Computed values

| Formula | Case | Functional | Remark | Core-level Hf 4f7/2 binding-energy shift (relative to the substrate's own line) [eV] |
|---|---|---|---|---|
| HfO2(-111) (monoclinic, fluorinated, F coverage 18.3 nm⁻²) | surface Hf atom (bonded to 3 F and 4 O; 2.7 Å below the surface's top heavy atom; one of 3 alike) | HSE06 ΔSCF on r2SCAN+rVV10 geometries | its lab check passed, but had no case like this; the surface is metastable, as it has a lower form; less sure for a transition metal in a compound | 0.82 |